{"compound": "fluorinated wurtzite-type ZnO(10-10) (restructured, F-bearing) after a surface HF uptake of 3.0 molecules/nm²", "system": "1.34 nm² cell", "method": "r2SCAN+rVV10", "remark": "a rebuilt layer, which a real surface needn't reach; from a provisional projection", "avg. ICOHP (O–Zn back bonds, intact), before modification, surface O binding 1 added H [eV]": -2.38, "final-state average ICOHP of the unbroken back bonds to Zn of surface O atoms having 1 added H neighbors [eV]": -1.70}
{"compound": "MoF4* → MoF3* + F* on the Si-terminated (10-11) surface of hexagonal MoSi2", "method": "harmonic transition-state theory on RPBE//rev-vdW-DF2", "remark": "the surface itself rearranges; a bond is so stretched that an adsorbate may be little more than its pieces", "common logarithm of the rate constant of the back reaction in s⁻¹ per site, at 300 °C and unit coverages": -0.4}
{"compound": "O-vacancy defect in a-In-Ga-Zn-O of metal composition In:Ga:Zn = 3:1:2 (atomic)", "method": "HSE06 (relaxed in HSE06)", "remark": "a learned potential made the glass; not checked against measurements", "standard deviation across sites of the minimum activation energy for a single vacancy jump, in the +2 charge state [eV]": 0.25}
{"compound": "amorphous In-Ga-Zn oxide (In:Ga:Zn = 4:2:3)", "system": "O atom (neighbours Ga at 1.94 Å (which has 5 O), Ga at 2.00 Å (5 O), In at 2.18 Å (5 O), In at 2.22 Å (6 O)), defect-free, quenched sample 1", "method": "r²SCAN", "remark": "not checked against measurements; a learned potential made the glass", "initial-state ΔBE(O 1s) vs. the O mean in the defect-free film [eV]": -0.12}